Formula  Symmetry  Case  Functional  Remark  Result
orthorhombic V3Rh5  Amm2  -  DFT-PBEsol  -  density of states within about 0.4 eV of the Fermi energy 1.003 states/eV per atom
monoclinic RuBiAs  P2_1/c  (010)-oriented surface, 9.7 Å film  DFT-PBEsol  -  E_surf 1.05 J/m²
Bi3Sb3S4Te5  P1  Pb substituting for Bi (next to 3 S and 3 Te), 1 in 6  BEEF-vdW  doubtful: it includes the strain energy of another functional's geometry  substitution energy 0.10 eV
tetragonal Pt9Zn2Sn  P4/mmm  Va(Zn)^0 center, 24-atom cell, from the pure elements  DFT-HSE06  doubtful: it includes the strain energy of another functional's geometry  defect formation enthalpy ΔH_f 2.71 eV
orthorhombic MgSnO2  Ama2  (100)-oriented surface, 14.5 Å film  DFT-r2SCAN  -  calculated energy gap 2.34 eV
benitoite-type BaSi4O9  -  Bi(Si) center (6-fold site), 1 in 8  TASK  -  M_tot per cell 0.991 Bohr magnetons; maximum spin magnetic moment on a single atom 0.230 Bohr magnetons; median photon energy of the optical transitions 13.33 eV
Ga6AlAsSb6  Imm2  -  DFT-PBEsol  -  calculated HOMO-LUMO gap 0.167 eV
tetragonal Ta2WB2  P4/mbm  (100)-oriented surface, 18.2 Å film  vdW-DF3-opt1  -  WF 4.52 eV
Al5Ga3Sb4As4  Cm  -  DFT-PBEsol  -  average volume per atom 26.3 Å^3/atom
orthorhombic Ti2Ru  Cmcm  (110)-oriented surface, 8.9 Å film  DFT-r2SCAN  -  mean nearest-neighbour distance 2.506 Å; slab thickness d between the centres of the outermost atoms 8.058 Å; shortest interatomic distance 2.415 Å
tetragonal Ba2AuSb  P4/mmm  Ca(Ba) center, 1 in 16  DFT-HSE06  -  substitution energy 0.40 eV
Pt7Ag2  P-31m  (0001) surface, 13.8 Å film  DFT-PBEsol  -  WF 5.83 eV